HfTiVN3 (P3m1); PET-OMat-S (machine-learned potential); bulk modulus 238 GPa
ScAgGa (P-6m2), -0.75% uniaxial strain along [1-100]; HSE06; volume 19 Å³/atom
Mg$_2$SSe$_2$Zn (Imm2, No. 44); LDA; calculated smallest direct gap 1.985 eV
AlBP$_2$ (P-4m2, No. 115); B3LYP; calculated smallest direct gap 2.251 eV
CrB (Cmcm), +3.6% shear strain between [100] and [010]; r2SCAN; density of states within about 0.2 eV of the Fermi level 0.607 states/eV per atom; mean Fermi velocity 3.610 10⁵ m/s; energy relative to the unstrained cell 7.967 meV/atom; shear stress 8.586 GPa
CsF$_6$TiTl (P312, No. 149); vdW-DF3-opt2; formation energy -3.1 eV/atom
PbSe$_2$Zn (Pmn2$_1$, No. 31); HSE06 (remark: doubtful: it includes the strain energy of another functional's geometry); formation energy -0.7 eV/atom
GeTe (R-3m); rVV10; density 5.534 g/cm³; mean distance to the nearest neighbour 2.812 Å; lattice constant a 4.128 Å; lattice constant c 24.43 Å; shortest distance from Ge to another atom 2.812 Å [measured: GeTe (R3m): density 6.2 g/cm³ (approximate)]
HfSb$_2$ (P4/nmm, No. 129); r2SCAN; lattice constant a 4.119 Å; lattice constant c 8.567 Å; density 9.645 g/cm³; mean distance to the nearest neighbour 2.969 Å; shortest distance from Hf to its first shell of neighbours 2.997 Å; longest distance from Hf to its first shell of neighbours 3.083 Å
NiPt$_7$ (Fm-3m, No. 225); PBEsol; density of states within about 0.2 eV of the Fermi level 1.668 states/eV per atom; spin polarisation near the Fermi level -25.79 %; largest spin moment on one atom 0.904 μB
PtCo2NiGe2 (Pmm2); PBEsol; density of states within about 0.4 eV of the Fermi level 0.947 states/eV per atom; spin polarisation near the Fermi level -49.14 %; highest zone-centre vibration of the computed cell 349.1 cm⁻¹; largest spin moment on one atom 0.937 μB; energy of mixing from PtNi3Ge2 and PtCo3Ge2 in the P4mm structure 13.97 meV/atom
GaScSeTe$_2$ (R-3m, No. 166); LDA (remark: doubtful: it includes the strain energy of another functional's geometry); formation energy -0.7 eV/atom